DFT results

According to r²SCAN, La$_{2}$Th$_{2}$O$_{7}$ (P-4m2, No. 115) has a calculated smallest direct gap including spin–orbit coupling (SOC) of 3.24 eV. According to r²SCAN, Ca$_{3}$TeO$_{6}$ (R3, No. 146) has a calculated smallest direct gap including spin–orbit coupling (SOC) of 4.47 eV. At the r2SCAN+rVV10 level, Rb$_{6}$H$_{5}$I (C2/m, No. 12) shows a calculated smallest direct gap including spin–orbit coupling (SOC) of 3.86 eV. At the r²SCAN level, MgIn$_{2}$SnO$_{6}$ (R3, No. 146) shows a calculated smallest direct gap including spin–orbit coupling (SOC) of 2.56 eV. According to r2SCAN+rVV10, CsGaSbH (P3m1) has a calculated smallest direct gap including spin–orbit coupling (SOC) of 0.82 eV. According to r2SCAN+rVV10, CsRb$_{2}$BiBr$_{6}$ (P2$_{1}$/c, No. 14) has a calculated smallest direct gap including spin–orbit coupling (SOC) of 2.87 eV. At the r2SCAN+rVV10 level, TlLaSiSe$_{4}$ (P2$_{1}$/m, No. 11) shows a calculated smallest direct gap including spin–orbit coupling (SOC) of 2.07 eV. According to r2SCAN+rVV10, Pb$_{3}$Se$_{2}$I$_{2}$ (C2/m, No. 12) has a calculated smallest direct gap including spin–orbit coupling (SOC) of 0.90 eV.